1. (0001) face of beta-Si3N4 carrying 6.0 NH2 sites and 6.0 NH sites per nm², band of the Si-N stretch of NH2 bonded to Si (mixed with the motion of the slab's own bonds; one mode per cell) at the reacting site after the step N-H* + SiMe3(NMe2) → N-SiMe2(NMe2)* + CH4, A_cell = 1.5 nm²: r2SCAN+rVV10 (remark: the product may have lower forms) mean length of the bonds involved in the stretch 1.717 angstrom, Cartesian spring constant between the bonded atoms along the internuclear axis 21.4 eV/Å², relative contribution of the named vibration to the band 50 %
2. α-cristobalite SiO2(101) surface with 4.9 single silanol groups per nm², band of the O-H stretch of weakly hydrogen-bonded OH bonded to Si (the higher in wavenumber of 2 such; one mode per cell) at the reacting site after the step Hf-O-H* + HfCl4 → Hf-O-HfCl3* + HCl (earlier: HfCl4 binds at O-H and loses Cl as HCl, then H2O replaces the grafted group's Cl with OH, releasing HCl (three times)), A_cell = 1.6 nm²: PBEsol (remark: the product may have lower forms) mean length of the bonds involved in the stretch 0.981 angstrom
3. Si(001)-(2×1):H surface, band of the Si-H stretch of SiH2 bonded to two Si (4 modes per cell) at the reacting site before the step H* + H* → H2(g) (with both atoms from the first of two neighbouring top atoms that aren't dimerised (SiH-H and SiH-H); each site atom also has an outer H), A_cell = 2.4 nm²: rev-vdW-DF2 mean length of the bonds involved in the stretch 1.501 angstrom
4. amorphous Al2O3 slab bearing 7.2 OH per square nanometer of surface, band of the O-H stretch of hydrogen-bonded OH bonded to two Al (one mode per cell), A_cell = 1.1 nm²: PBEsol (remark: one small patch, and a learned potential made the glass) mean length of the bonds involved in the stretch 1.004 angstrom
5. clean (0001) surface of ruthenium, band of the antisymmetric Ru-O stretch of O bonded to C and three Ru (mixed with the skeletal bend at Ru bonded to O and 9 Ru; 2 modes per cell) at the reacting site before the step OMe* + H* → MeOH (earlier: MeOH dissociates at a bond to H), A_cell = 1.0 nm²: rev-vdW-DF2 mean length of the bonds involved in the stretch 2.153 angstrom
6. amorphous Si2N2O with 1.7 NH2, 3.4 OH and 3.4 NH per nm², band of the O-H stretch of hydrogen-bonded OH bonded to Si (the higher in wavenumber of 2 such; one mode per cell), 1.2 nm² cell: PBEsol (remark: one small patch, and a learned potential made the glass) mean length of the bonds involved in the stretch 0.986 angstrom
7. hydroxylated wurtzite ZnO(0001), with 5.6 bridging OH per nm², band of the antisymmetric Mo-O stretch of O bonded to Mo and Zn (one mode per cell) at the reacting site after the step O-H* + MoO2Cl2 → O-MoO2Cl* + HCl, 1.1 nm² cell: rev-vdW-DF2 (remark: the slab has an unscreened polarization field; the product may have lower forms) mean length of the bonds involved in the stretch 1.794 angstrom
8. Ge(111) with each topmost Ge atom capped by a single Cl, band of the Ge-Cl stretch of Cl bonded to Ge (mixed with the motion of the slab's own bonds; 9 modes per cell), A_cell = 1.2 nm²: PBEsol mean length of the bonds involved in the stretch 2.156 angstrom
9. hydroxylated monoclinic HfO2(-111), with 2.3 terminal OH and 2.3 bridging OH per nm², band of the O-H stretch of OH bonded to two Hf (one mode per cell) at the reacting site after the step OH* + CF3COOH → O2CCF3* + H2O, 1.3 nm² cell: r2SCAN+rVV10 (remark: the product may have lower forms) mean length of the bonds involved in the stretch 0.962 angstrom, Cartesian spring constant between the bonded atoms along the internuclear axis 49.4 eV/Å²
10. AlN(10-10) surface with each top-layer Al capped by one NH2 and each top-layer N by one H, band of the N-H stretch of hydrogen-bonded NH bonded to three Al (one mode per cell) at the reacting site after the step N-H* + Hf(NEtMe)4 → N-Hf(NEtMe)3* + HNEtMe, A_cell = 0.9 nm²: PBEsol (remark: the product may have lower forms) mean length of the bonds involved in the stretch 1.050 angstrom
11. H-passivated 4H-SiC(0001) with one H per top-layer Si atom, band of the Si-H stretch of SiH bonded to three C (3 modes per cell) at the reacting site after the step Si-H* + SiMe3(NMe2) → Si-SiMe3* + HNMe2, A_cell = 1.0 nm²: rev-vdW-DF2 (remark: the product may have lower forms) mean length of the bonds involved in the stretch 1.487 angstrom
12. hydroxylated rutile SnO2(110), with 4.7 terminal OH and 4.7 bridging OH per nm², band of the O-H stretch of weakly hydrogen-bonded OH bonded to Sn (6 modes per cell), A_cell = 1.3 nm²: r2SCAN+rVV10 mean length of the bonds involved in the stretch 0.969 angstrom, Cartesian spring constant between the bonded atoms along the internuclear axis 47.1 eV/Å², d(H···O) 2.43 angstrom
13. clean (111) surface of copper, band of the C-C stretch of CH3 bonded to C (mixed with the rock of CH3 bonded to C; skeletal bend at S bonded to C and two Cu; one mode per cell) at the reacting site after the step EtSH → SEt* + H* (EtSH dissociates at a bond to H), A_cell = 0.9 nm²: r2SCAN+rVV10 (remark: the product may have lower forms) mean length of the bonds involved in the stretch 1.512 angstrom, Cartesian spring constant between the bonded atoms along the internuclear axis 19.3 eV/Å², relative contribution of the named vibration to the band 41 %